## HfTi₃Si₂Ge₂ in Pm
PET-OMAD-S (machine-learned potential) results
compression modulus: 137 GPa